Simulation summary

crystal & case & theory & remark & result \\
\hline
AlN & substitutional antimony on the nitrogen site, charge +2, spin 1, about Cs symmetry, nucleus: N with 4 Al at 1.85 to 1.92 Å, 3.15 Å from the atom with the most spin, mean of 2 alike & r2SCAN on HSE06 geometries & - & ¹⁴N quadrupole coupling constant e²qQ/h -0.37 MHz; Voronoi spin population of the atom 0.100 electrons \\
a-La2O3/a-HfO2 interface with a nearby oxygen vacancy & 1.2 Å from interface 2 in a-HfO2, coordinated by 3 Hf and 1 La, EF at the a-La2O3 VBM, chemical potential referenced to O2 molecules & DFT-r2SCAN & one site in one model; not checked against measurements & formation energy of the +1 charge state 3.31 eV; formation energy of the 0 charge state 6.52 eV \\